[LAK with a full core hole on r2SCAN geometries] amorphous In-Ga-Zn-O (In:Ga:Zn = 2:1:3), O atom (neighbours Ga at 1.88 Å (which has 4 O), In at 2.18 Å (5 O), In at 2.25 Å (4 O), In at 2.34 Å (5 O); 2.6 Å from the defect) at an O vacancy (charge 0; the missing O was bonded to 3 In; nearest metals In at 1.9 Å, In at 2.0 Å, In at 2.6 Å, Ga at 2.7 Å and Ga at 3.2 Å), spectrum broadened by 1 eV, photon energies calibrated using the experimental ZnO peak (remark: not checked against measurements; a learned potential made the glass): O K-edge σ_abs at peak 1 of 4 = 0.87 Mb, σ_abs at O K-edge peak 2 of 4 = 0.80 Mb, O K-edge XANES peak cross-section (peak 3 of 4) = 0.61 Mb, maximum cross-section of the 4th of 4 peaks in the O K-edge absorption spectrum = 0.37 Mb